| Formula | Symmetry | System | Functional | Isotropic part of the nitrogen-14 hyperfine tensor [MHz] | ¹⁴N anisotropic hyperfine constant b (A∥ = a + 2b) [MHz] | Voronoi atomic spin population ρ [electrons] |
|---|---|---|---|---|---|---|
| β-Si3N4 | P63/m | Cr on Si's site, charge -2, spin 2, about Cs symmetry, nucleus: N with 2 Si at 1.65 to 1.66 Å and 1 Cr at 1.94 Å, 1.94 Å from the atom with the most spin | PBEsol on HSE06 geometries | -3.45 | 0.22 | 0.048 |